{"compound": "Ag3GaTe4", "space_group": "I-42m", "system": "P substituting for Te, 1 in 16", "method": "DFT-LDA", "average DOS within approximately ±0.4 eV of the Fermi level [states/eV per atom]": 0.582}
{"compound": "Ti4Fe3Pd", "space_group": "P4/mmm, No. 123", "method": "GGA-PBEsol", "average DOS within approximately ±0.4 eV of the Fermi level [states/eV per atom]": 0.900, "spin polarization around the Fermi energy [%]": 14.11, "max. atomic spin moment ms [μB]": 0.458}
{"compound": "AgCu2AlIn3", "space_group": "Amm2", "method": "GGA-PBEsol", "average DOS within approximately ±0.4 eV of the Fermi level [states/eV per atom]": 0.373}
{"compound": "Mg2FeGa3", "space_group": "P6_3/mmc, No. 194", "method": "DFT-LDA", "average DOS within approximately ±0.4 eV of the Fermi level [states/eV per atom]": 0.636, "spin polarization around the Fermi energy [%]": -39.09, "max. atomic spin moment ms [μB]": 1.555}
{"compound": "Ti3Ta2NbRu6", "space_group": "P4mm, No. 99", "system": "Va_Ta (q = 0) defect (next to 8 Ru, 4 Ta and 2 Ti), 24-atom cell", "method": "vdW-DF-cx", "average DOS within approximately ±0.4 eV of the Fermi level [states/eV per atom]": 0.462}
{"compound": "Pb2FeNbO6", "space_group": "Amm2, No. 38", "experimental value": "PbFe0.5Nb0.5O3 (alloy, rhombohedral perovskite, R3): ordered moment 0.8 μB (polycrystal, for Fe, 77 K, neutron diffraction)", "method": "HSE06 hybrid DFT", "remark": "not the ground state", "average DOS within approximately ±0.4 eV of the Fermi level [states/eV per atom]": 0.000, "max. atomic spin moment ms [μB]": 4.159}
{"compound": "Cu4BiP10", "space_group": "R3m", "method": "r2SCAN meta-GGA", "average DOS within approximately ±0.4 eV of the Fermi level [states/eV per atom]": 0.149}
{"compound": "La3GeS2", "space_group": "P-3m1", "method": "AM05", "average DOS within approximately ±0.4 eV of the Fermi level [states/eV per atom]": 0.559}
{"compound": "TaNb2WS8", "space_group": "Pmm2, No. 25", "method": "HSE06+D3(BJ)", "average DOS within approximately ±0.4 eV of the Fermi level [states/eV per atom]": 0.367}
{"compound": "BaAuZn2Ga", "space_group": "I4mm", "system": "neutral Au vacancy, 25-atom cell", "method": "GGA-PBEsol", "average DOS within approximately ±0.4 eV of the Fermi level [states/eV per atom]": 0.506}
{"compound": "Ti4AuSiN2", "space_group": "P-6m2, No. 187", "system": "As_Si defect, 1 in 4", "method": "DFT-LDA", "average DOS within approximately ±0.4 eV of the Fermi level [states/eV per atom]": 0.576}
{"compound": "Ca2CuO3", "space_group": "Immm", "system": "H substituting for O (next to 1 Cu), 16.7% H", "method": "GGA-PBEsol", "remark": "doubtful: the average over energy may be far from the value at the Fermi level itself, and can even change the other way", "average DOS within approximately ±0.4 eV of the Fermi level [states/eV per atom]": 0.238}
{"compound": "AgPt3Au4Al8", "space_group": "P1, No. 1", "method": "HSE06 hybrid DFT", "average DOS within approximately ±0.4 eV of the Fermi level [states/eV per atom]": 0.159}
{"compound": "SrCa3Pt", "space_group": "Pm-3m, No. 221", "system": "Ag_Pt defect, 25% Ag", "method": "HSE06 hybrid DFT", "average DOS within approximately ±0.4 eV of the Fermi level [states/eV per atom]": 0.636}
{"compound": "La3RhPt2In3", "space_group": "P31m, No. 157", "method": "r2SCAN+rVV10", "average DOS within approximately ±0.4 eV of the Fermi level [states/eV per atom]": 0.672}
{"compound": "Fe3Ga", "space_group": "Pm-3n, No. 223", "system": "Co_Fe defect, 1 in 24", "method": "r2SCAN+rVV10", "average DOS within approximately ±0.4 eV of the Fermi level [states/eV per atom]": 0.545, "spin polarization around the Fermi energy [%]": -30.03, "net μ_spin per cell [μB]": 59.82, "max. atomic spin moment ms [μB]": 2.762}
{"compound": "Mg4RhNi", "space_group": "P4/mmm", "system": "neutral Ni vacancy, 24-atom cell", "method": "MS-PBEl", "average DOS within approximately ±0.4 eV of the Fermi level [states/eV per atom]": 0.410}
{"compound": "YPdZn", "space_group": "P31m, No. 157", "system": "Sc_Y defect, 1 in 9", "method": "r2SCAN+SOC", "average DOS within approximately ±0.4 eV of the Fermi level [states/eV per atom]": 0.630}
{"compound": "Ag2Cu3NiSn2", "space_group": "Pmm2, No. 25", "system": "Cu_Sn (q = 0) defect (site 1 of 2), 32-atom cell", "method": "BLYP", "average DOS within approximately ±0.4 eV of the Fermi level [states/eV per atom]": 0.386}
{"compound": "Ta4Pt", "space_group": "P-1, No. 2", "method": "revTPSS", "average DOS within approximately ±0.4 eV of the Fermi level [states/eV per atom]": 0.775}
{"compound": "Sc4O", "space_group": "Pm-3m", "system": "W substituting for Sc (12-fold site), 1 in 32", "method": "DFT-LDA", "average DOS within approximately ±0.4 eV of the Fermi level [states/eV per atom]": 1.328}
{"compound": "Ti5TaRu6", "space_group": "Immm", "system": "neutral Ru-on-Ti antisite (site 1 of 3), 24-atom cell", "method": "GGA-PBEsol", "average DOS within approximately ±0.4 eV of the Fermi level [states/eV per atom]": 0.561}
{"compound": "Mg6GaAl", "space_group": "P4/mmm, No. 123", "system": "Pb_Al defect, 1 in 4", "method": "SCAN+rVV10", "average DOS within approximately ±0.4 eV of the Fermi level [states/eV per atom]": 0.385}
{"compound": "Hf8In3GaC4", "space_group": "Imm2, No. 44", "method": "GGA-PBEsol", "average DOS within approximately ±0.4 eV of the Fermi level [states/eV per atom]": 0.283, "ΔH_mix relative to Hf2GaC (P63/mmc) and Hf2InC (P63/mmc) [meV atom⁻¹]": 5.662}
{"compound": "Cr23C6", "space_group": "Fm-3m, No. 225", "system": "Ga_Cr defect (4-fold site), 1 in 23", "method": "r2SCAN+rVV10", "average DOS within approximately ±0.4 eV of the Fermi level [states/eV per atom]": 0.821}
{"compound": "SrMg2Cu2Sn2", "space_group": "R-3m, No. 166", "method": "HISS", "average DOS within approximately ±0.4 eV of the Fermi level [states/eV per atom]": 0.159}
{"compound": "In3Se4", "space_group": "R-3m, No. 166", "system": "Pt_In defect (6-fold site), 1 in 12", "method": "DFT-LDA", "average DOS within approximately ±0.4 eV of the Fermi level [states/eV per atom]": 0.157}
{"compound": "A15 Mo3Sn", "space_group": "Pm-3n", "system": "Bi substituting for Sn, 1 in 8", "method": "DFT-LDA", "average DOS within approximately ±0.4 eV of the Fermi level [states/eV per atom]": 0.603}
{"compound": "MnCo2CuN", "space_group": "P2/m, No. 10", "system": "Ni_Cu defect, 1 in 6", "method": "r2SCAN meta-GGA", "average DOS within approximately ±0.4 eV of the Fermi level [states/eV per atom]": 0.557, "spin polarization around the Fermi energy [%]": -54.73, "net μ_spin per cell [μB]": 40.41, "max. atomic spin moment ms [μB]": 3.246}
{"compound": "NpNi2", "space_group": "C2/m, No. 12", "system": "La_Np defect, 1 in 12", "method": "GGA-PBEsol", "average DOS within approximately ±0.4 eV of the Fermi level [states/eV per atom]": 1.877, "spin polarization around the Fermi energy [%]": 1.34, "net μ_spin per cell [μB]": 3.744, "max. atomic spin moment ms [μB]": 2.982}
{"compound": "Mg2Pd3Sn3", "space_group": "P6_3/mcm, No. 193", "method": "AM05", "average DOS within approximately ±0.4 eV of the Fermi level [states/eV per atom]": 0.339}
{"compound": "CrFeCo2", "space_group": "P4/mmm, No. 123", "method": "OFR2", "remark": "doubtful", "average DOS within approximately ±0.4 eV of the Fermi level [states/eV per atom]": 0.840, "spin polarization around the Fermi energy [%]": -71.15, "max. atomic spin moment ms [μB]": 2.711}